Computed values

compound, symmetry, method, mean Bader charge (U) [e], mean Bader charge (Rh) [e], mean Bader charge (Sb) [e]
U3Rh3Sb4, No. 220, r²SCAN, 1.55, -1.05, -0.38